Calculated properties

silicon (Si), H in an interstitial position next to Fe in an interstitial position (H_i–Fe_i), charge +1, Cs symmetry, local vibrational mode: the 2nd highest of 2, mainly a stretch of Si-H
functional: r2SCAN
change in harmonic wavenumber upon deuteration at the defect's H site: -356.3 cm⁻¹
H/D wavenumber ratio in the harmonic approximation on deuteration of the defect: 1.397

HZO (HfZrO4) [#7], O vacancy next to C incorporated on the O sublattice (V_O–C_O), polar orthorhombic phase, Hf and Zr in alternate (001) planes, charge +1, spin 1/2, on the O site with 2 Hf and 2 Zr at a mean 2.19 Å and the O site with 2 Hf and 2 Zr at a mean 2.19 Å, about C1 symmetry, nucleus: C with 2 Hf at 2.15 to 2.19 Å and 2 Zr at 2.32 to 2.45 Å, part of the defect and with the most spin
functional: HSE06
remark: this charge is never the stable one
isotropic ¹³C hyperfine coupling constant: 37.9 MHz
¹³C anisotropic hyperfine parameter b (A∥ = a + 2b): 57.2 MHz
atomic spin population (Voronoi partitioning): 0.690 electrons
atomic s spin population ρs (PAW sphere): 0.017 electrons
p-orbital spin population in the atom's PAW sphere: 0.334 electrons

InGaZnO4 [P2/m], Li on Zn's site next to N on O's site, Ga and Zn ordered in rows, charge +3, spin 1/2, on the O site with 2 Ga and 2 Zn at a mean 1.99 Å, about C1 symmetry, nucleus: Zn with 4 O at 1.93 to 2.16 Å, 3.01 Å from the atom with the most spin
functional: HSE06
remark: the isotropic part lacks core polarization
smallest-magnitude principal value of the ⁶⁷Zn hyperfine tensor: -0.62 MHz
⁶⁷Zn principal hyperfine coupling constant (intermediate in magnitude): -1.32 MHz
⁶⁷Zn A-tensor principal value (largest by magnitude): -1.57 MHz

reaction SiN(CH3)2* → N(CH3)2* + Si* on Si-terminated TiSi(210) (axes b < c < a)
functional: harmonic transition-state theory on r2SCAN+rVV10//rev-vdW-DF2
remark: the same calculation in rev-vdW-DF2 missed its lab check on barriers
log10(kf/s⁻¹) at 200 °C: 3.8
log10(kf/s⁻¹) at 300 °C: 5.5
log10(kf/s⁻¹) at 400 °C: 6.7
base-10 logarithm of the per-site reverse rate constant in s⁻¹ at 300 °C and unit coverages: 7.7

the asymmetric 27.8° grain boundary (2 -8 7)/(-10 4 1) (Σ13) in L12 Ni3Si
functional: r2SCAN
remark: may depend on the cell's size
largest interstitial void radius (void center to nearest nucleus): 1.91 Å

AgMo6Te6 [#12], r2SCAN structure, axes b < c < a
functional: HSE06
remark: without dispersion, so weakly bound layers or chains may lie too far apart
resistivity scaling figure of merit ρλ (constant-λ approximation, from orientation-averaged σ): 75.1 ×10⁻¹⁶ Ω m²

freestanding HfO2 membrane with (100) faces and 8 cation layers, derived from the polar oIII polymorph (Pca2_1), polar axis c, in-plane lattice relaxed, with areas as cut, bare
functional: one-shot HSE06 on r2SCAN+rVV10 orbitals and geometries
remark: not checked against measurements; the k-mesh can miss a band edge
electron affinity from the bulk CBM, averaged over both surfaces: 2.77 eV

ZnTe [F-43m], interstitial O, with the pure elements as reservoirs
functional: HSE06
remark: a lower state may be missing; not checked against measurements
defect formation energy with EF halfway between the VBM and CBM: 0.00 eV
thermodynamically stable charge state at EF = E_VBM + Eg/2: 0.00 e
ΔEf(q = 0) with the Fermi energy at the VBM: 0.00 eV
ΔEf(q = -2) with the Fermi energy at the VBM: 2.58 eV

the intermediate in the aqueous oxidation of the Si-Ge bond of Si(GeH3)2(OH)-GeH3 (a cluster model of SiGe) by peracetic acid, 3 further explicit waters, etchant at 1 mol/L, multistep oxidation; at this point: adduct
functional: B3LYP-D4/C-PCM
length of the Si–Ge bond to the leaving group: 2.431 Å

bare Mo(110), reaction MoO2Cl2 → MoO2Cl* + Cl* at a full inhibitor layer of acetic acid (bound by AcOH → C2H3O* + O* + ½ H2; 3.9 per nm²), less one molecule per cell,, 1.54 nm² cell
functional: rev-vdW-DF2//r2SCAN+rVV10
remark: not checked against measurements
transition-state level, with the zero of energy at the separated reactants: -1.82 eV
ETS − EIS, with the adsorbed state as initial state (IS): 0.43 eV
ΔE_rxn (separated reactants → adsorbed products): -2.83 eV

gaseous TiCl2(OEt)⁻, triplet, anion of: dichloro(ethoxo)titanium
functional: r2SCAN-D4//ωB97X-D3(BJ)
remark: the singlet is spin-contaminated, so the true gap may differ much
Eel(S = 0) − Eel(S = 1): 0.16 eV

wurtzite AlN co-doped with Ca (16.7% of cation sites) and Ge (16.7% of cation sites), stress-free, one quasi-random Al32Ca8Ge8N48 cell, single domain
functional: r2SCAN+rVV10
remark: not checked against measurements
elastic constant C11: 303 GPa
elastic constant C12: 126 GPa
elastic constant C13: 101 GPa
elastic constant C33: 294 GPa
elastic constant C44: 87 GPa